- bare alpha-Al2O3 (0001), surface Al atom (bonded to 3 O, and to O of the adsorbate; 0.4 Å above the adsorbate-free surface's top heavy atom) beside reacted AlMe2(OiPr) (split into C4H10AlO (on Al and O) and CH3 (on Al)), coverage 0.73 per nm²: PBEsol ΔSCF on r2SCAN+rVV10 geometries (remark: its lab check passed, but had no case like this; other products may be lower) ΔE_B(Al 2p3/2) relative to the substrate line 0.33 eV